Calculated properties

MgCdSe₂ (magnesium cadmium selenide) (space group R-3m, No. 166), using the MgZnSe₂ cell parameters; PBEsol; calculated Eg 0.59 eV
rock-salt CaS (space group Fm-3m, No. 225), -1% [001] uniaxial strain; PBEsol (remark: doubtful); electron effective mass 0.40 m_e